First-principles data

compound  space group  system  functional  remark  result
HoAl3 (111)  Pm-3m  -  DFT (r2SCAN)  on (111), with the saddle 0.07 eV below the gas  ΔE‡_diss from H2O(g) (r²SCAN) 0.00 eV
DyNb2Ga4  I4/mmm  -  DFT (r2SCAN)  -  average volume per atom 17.9 Å³ per atom
Bi2Mg4O9  P-3c1  hydrogen interstitial  DFT (r2SCAN)  may include the filling of a band  binding energy for single-H insertion 0.28 eV
nickel selenate  Cmcm  -  PBEsol with ACBN0's U's  -  ⟨U_p⟩ (ACBN0, most electronegative anion) 6.0 eV
Pr2Ti2O5S2  I4/mmm  -  DFT (r2SCAN)  4f moments left out  net magnetization 0.00 μB/atom
Ca7MnRu16O48  P-31m  -  DFT (r2SCAN)  the magnetic order is undecided  net magnetization 0.07 μB/atom
Ag16Cu8RhO4(PO4)7 (001)  P1  -  DFT (r2SCAN)  perhaps lowered by a distortion  surface formation energy 0.51 J m⁻²
Sc4Ir7Ga6 (110)  Im-3m  -  r2SCAN+rVV10  -  surface formation energy 2.06 J m⁻²
InSbS  C2/m  -  r2SCAN+rVV10  -  net magnetization 0.00 μB/atom
layered LiMoO2  R-3m  -  DFT (r2SCAN)  -  density 6.29 g/cc; energy above the lowest-energy combination of other phases 103 meV per atom; cohesive energy per atom 5.21 eV atom⁻¹; density of states at the Fermi level 0.23 per eV per atom
cubic lead scandium tantalate  -  -  DFT (r2SCAN)  -  density 9.09 g/cc; energy above the lowest-energy combination of other phases 37 meV per atom; cohesive energy per atom 6.04 eV atom⁻¹
Zr2Ir  I4/mcm  -  DFT (r2SCAN)  -  average volume per atom 20.4 Å³ per atom